Simulation summary

- NiAl (Pm-3m, no. 221), Ni interstitial: DFT-r2SCAN (remark: not checked against measurements) migration volume 0.3 Å3, effective attempt frequency ν* from the Vineyard formula 2.5 THz, magnitude of the unstable-mode frequency at the saddle point 0.7 THz
- Ta2Si (I4/mcm, no. 140), silicon-on-tantalum-site plus tantalum monovacancy pair: DFT-r2SCAN (remark: not checked against measurements; a lower path may exist) pressure derivative of the migration enthalpy, ∂Hm/∂p, for jumps within the basal plane 4.8 Å3, in-plane attempt frequency ν* (Vineyard), basal plane 4.4 THz, unstable-mode frequency (magnitude) at the saddle point for a jump in the ab plane 1.7 THz
- LuSi (Cmcm, no. 63), lutetium-on-silicon-site plus silicon monovacancy pair: DFT-r2SCAN (remark: not checked against measurements) saddle-point volume minus initial-state volume for a jump along c 7.1 Å3, effective attempt frequency from the Vineyard formula, c direction 32 THz, modulus of the saddle-point imaginary phonon frequency for c-axis migration 4.2 THz
- Al3Ta (I4/mmm, no. 139), tantalum-on-aluminum-site plus aluminum monovacancy pair, TiAl3 prototype, Pearson symbol tI8: DFT-r2SCAN (remark: not checked against measurements) saddle-point volume minus initial-state volume for a jump along c 1.6 Å3, effective attempt frequency from the Vineyard formula, c direction 12 THz, modulus of the saddle-point imaginary phonon frequency for c-axis migration 2.4 THz
- PdAl (P213, no. 198), Al interstitial: DFT-r2SCAN (remark: not checked against measurements; its lowest form is Al on Pd's site plus Pd interstitial) migration volume 0.7 Å3, effective attempt frequency ν* from the Vineyard formula 0.62 THz, magnitude of the unstable-mode frequency at the saddle point 1.6 THz
- Ru2Al3 (I4/mmm), Al vacancy: DFT-r2SCAN (remark: not checked against measurements; uses lower magnetic states in which it wasn't relaxed) pressure derivative of the migration enthalpy, ∂Hm/∂p, for jumps within the basal plane 0.3 Å3, in-plane attempt frequency ν* (Vineyard), basal plane 8.2 THz, unstable-mode frequency (magnitude) at the saddle point for a jump in the ab plane 4.6 THz
- Ni2Al3 (P-3m1, no. 164), Al vacancy defect: DFT-r2SCAN (remark: not checked against measurements) pressure derivative of the migration enthalpy, ∂Hm/∂p, for jumps within the basal plane 2.3 Å3, in-plane attempt frequency ν* (Vineyard), basal plane 14 THz, unstable-mode frequency (magnitude) at the saddle point for a jump in the ab plane 4.2 THz
- Zr2Si (I4/mcm, no. 140), silicon-on-zirconium-site plus zirconium monovacancy pair: DFT-r2SCAN (remark: not checked against measurements; its lowest form is Si vacancy plus 2 × Si on Zr's site; a lower path may exist; uses lower magnetic states in which it wasn't relaxed) pressure derivative of the migration enthalpy, ∂Hm/∂p, for jumps within the basal plane 11.7 Å3, in-plane attempt frequency ν* (Vineyard), basal plane 1.2 THz, unstable-mode frequency (magnitude) at the saddle point for a jump in the ab plane 2.3 THz
- Ru (P63/mmc, no. 194), Ru vacancy pair: DFT-r2SCAN (remark: not checked against measurements) saddle-point volume minus initial-state volume for a jump along c 0.1 Å3, effective attempt frequency from the Vineyard formula, c direction 14 THz, modulus of the saddle-point imaginary phonon frequency for c-axis migration 2.2 THz
- ZrSi2 (Cmcm, no. 63), silicon-on-zirconium-site plus zirconium monovacancy pair: DFT-r2SCAN (remark: not checked against measurements; a lower path may exist) migration volume along a 9.1 Å3, harmonic transition state theory (hTST) attempt frequency for jumps along a 18 THz, magnitude of the imaginary frequency at the saddle point for migration along a 1.9 THz
- TiSi2 (Fddd), Ti vacancy, with a the shortest axis and c the longest: DFT-r2SCAN (remark: not checked against measurements) saddle-point volume minus initial-state volume for a jump along b 8.4 Å3, effective attempt frequency ν* from the Vineyard formula, b direction 31 THz, modulus of the imaginary phonon frequency at the saddle-point configuration, jump along [010] 4.7 THz
- Rh2Si (Pnma, no. 62), V_RhV_Si: DFT-r2SCAN (remark: not checked against measurements; a lower path may exist) migration volume along a -0.6 Å3, harmonic transition state theory (hTST) attempt frequency for jumps along a 85 THz, magnitude of the imaginary frequency at the saddle point for migration along a 3.4 THz
- Al3Li (Pm-3m, no. 221), lithium-on-aluminum-site plus aluminum monovacancy pair: DFT-r2SCAN (remark: not checked against measurements) migration volume 2.6 Å3, effective attempt frequency ν* from the Vineyard formula 25 THz, magnitude of the unstable-mode frequency at the saddle point 3.3 THz
- NiSi (Pnma), Si vacancy: DFT-r2SCAN (remark: not checked against measurements) migration volume along a 4.8 Å3, harmonic transition state theory (hTST) attempt frequency for jumps along a 8.4 THz, magnitude of the imaginary frequency at the saddle point for migration along a 4.6 THz
- W5Si3 (I4/mcm, no. 140), Si vacancy defect: DFT-r2SCAN (remark: not checked against measurements) saddle-point volume minus initial-state volume for a jump along c 3.2 Å3, effective attempt frequency from the Vineyard formula, c direction 3.0 THz, modulus of the saddle-point imaginary phonon frequency for c-axis migration 5.8 THz
- HfAl (Cmcm), Hf vacancy: DFT-r2SCAN (remark: not checked against measurements; uses lower magnetic states in which it wasn't relaxed) saddle-point volume minus initial-state volume for a jump along c 2.0 Å3, effective attempt frequency from the Vineyard formula, c direction 7.4 THz, modulus of the saddle-point imaginary phonon frequency for c-axis migration 1.7 THz